First-principles data

- Pt4CuAl10 (I4/mmm, no. 139), neutral aluminum monovacancy (VAl) (site 2 of 3), 30-atom cell, from the pure elements: PET-MAD-S 1.6 (machine-learned potential) defect formation energy 2.60 eV